Simulation summary

When a (111)-oriented AgCu4Er surface (#216) is calculated with BEEF-vdW, on RPBE's structures, the adsorption energy of OH by BEEF-vdW is -1.63 eV, the adsorption energy of Cl by BEEF-vdW is -2.27 eV and the adsorption energy of Cl less that of OH by BEEF-vdW is -0.65 eV.

We ran BEEF-vdW, on RPBE's structures on a (210)-oriented orthorhombic NiSiTi surface (slab: large) and found that its adsorption energy of OH by BEEF-vdW is -1.06 eV.

We ran BEEF-vdW, on RPBE's structures on the (001) surface of Sc2Cu5Ga3 (Cmc21) and found that its adsorption energy of OH by BEEF-vdW is -1.94 eV, its adsorption energy of Cl by BEEF-vdW is -2.55 eV and its adsorption energy of Cl less that of OH by BEEF-vdW is -0.61 eV.